1. SiHF2* ⟶ SiHF* + F* at the Ni-terminated (100) facet of δ-phase Ni2Si (lattice constants b < a < c): rev-vdW-DF2 breaking F-Si bond distance at the TS 2.21 Å, magnitude of the imaginary vibrational wavenumber at the saddle point, slab kept rigid 169 cm^-1, net Bader charge of the adsorbate at the transition state -0.42 e, ΔE_ZPE‡ for the forward reaction -0.04 eV
2. reaction of adsorbed SiF with adsorbed H to give adsorbed HF and adsorbed Si on the Si-terminated (111) surface of CoSi2: rev-vdW-DF2 breaking F-Si bond distance at the TS 1.98 Å, transition-state F–H distance for the bond being formed 1.16 Å, magnitude of the imaginary vibrational wavenumber at the saddle point, slab kept rigid 832 cm^-1, net Bader charge of the adsorbate at the transition state 0.18 e, ΔE_ZPE‡ for the forward reaction -0.10 eV
3. decomposition of SiF3* into SiF2* and F* over Ni/Si-terminated NiSi(010) (lattice constants ordered b < a < c): rev-vdW-DF2 breaking F-Si bond distance at the TS 2.21 Å, magnitude of the imaginary vibrational wavenumber at the saddle point, slab kept rigid 75 cm^-1, net Bader charge of the adsorbate at the transition state -0.58 e, ΔE_ZPE‡ for the forward reaction -0.04 eV
4. elementary step SiH3F* → SiH3* + F* on the Si-terminated (011) surface of PtSi (axes b < a < c): rev-vdW-DF2 breaking F-Si bond distance at the TS 1.88 Å, magnitude of the imaginary vibrational wavenumber at the saddle point, slab kept rigid 307 cm^-1, net Bader charge of the adsorbate at the transition state -0.25 e, ΔE_ZPE‡ for the forward reaction -0.03 eV
5. the reaction SiH2F* → SiH2* + F* on Si/Ti-terminated Ti5Si3(0001): rev-vdW-DF2 (remark: the program warned about an electronic state; the barrier may be too low, as DFT didn't follow the whole path) breaking F-Si bond distance at the TS 2.34 Å, magnitude of the imaginary vibrational wavenumber at the saddle point, slab kept rigid 132 cm^-1, net Bader charge of the adsorbate at the transition state -1.05 e, ΔE_ZPE‡ for the forward reaction -0.04 eV
6. F atom transfer from adsorbed SiCl2F to the Si-terminated Mo3Si(110) surface, leaving SiCl2*: rev-vdW-DF2 breaking F-Si bond distance at the TS 2.43 Å, magnitude of the imaginary vibrational wavenumber at the saddle point, slab kept rigid 84 cm^-1, net Bader charge of the adsorbate at the transition state -0.81 e, ΔE_ZPE‡ for the forward reaction -0.03 eV
7. loss of one F atom from adsorbed SiHF2 to the Ru(0001) surface, leaving SiHF* and F*: rev-vdW-DF2 (remark: further bonds break past the saddle) breaking F-Si bond distance at the TS 2.34 Å, magnitude of the imaginary vibrational wavenumber at the saddle point, slab kept rigid 157 cm^-1, net Bader charge of the adsorbate at the transition state -0.19 e, ΔE_ZPE‡ for the forward reaction -0.05 eV
8. SiCl2F_ad → SiCl2_ad + F_ad on TiSi2(021) (C49 phase, Si termination, axes b > c > a): rev-vdW-DF2 breaking F-Si bond distance at the TS 2.09 Å, magnitude of the imaginary vibrational wavenumber at the saddle point, slab kept rigid 181 cm^-1, net Bader charge of the adsorbate at the transition state -0.87 e, ΔE_ZPE‡ for the forward reaction -0.05 eV